[rev-vdW-DF2] gaseous Ba(C11H21N2)2 (C11H21N2 has SMILES CC(=CC(C)=NC(C)C)[N-]C(C)C), from the crystal with space group C2/c, 2 formula units per primitive cell, hypothetical packing copied from the Sr analogue: lowest harmonic frequency ω_min = 11 cm-1
[optB88-vdW//rev-vdW-DF2] C2H5(a) → C2H4(a) + H(a) on HfN(100)-Hf/N (remark: not checked against measurements): reaction energy for separately adsorbed reactants and products = 0.22 eV
[PBEsol on HSE06 geometries] rutile SnO2 [P42/mnm], Y-for-Sn substitution, charge 0, spin 1/2, about Cs symmetry, nucleus: Sn with 6 O at 1.99 to 2.14 Å, 2.14 Å from the atom with the most spin: spin density integrated over the atom's Voronoi cell = -0.005 electrons
[r2SCAN meta-GGA] interstitial H near the interface of SiO2 on Si0.75Ge0.25(110) strained to Si, 0.4 Å into the amorphous SiO2 from interface 1, bonded to 1 Si at charge +1, bonded to 1 Si at charge -1, Fermi level at the VBM of Si0.75Ge0.25, against H2 molecules (remark: one site in one model; not checked against measurements): formation energy of the +1 charge state = 0.72 eV, formation energy of the 0 charge state = 1.44 eV